| compound | symmetry | case | method | (+1/0) CTL above the VBM [eV] | (+1/0) CTL below the CBM [eV] |
|---|---|---|---|---|---|
| Zn2SnSiAs4 | I-4 | Al on Zn's site, site 2a at 0 0 0 | HSE06 hybrid DFT | 1.36 | 0.00 |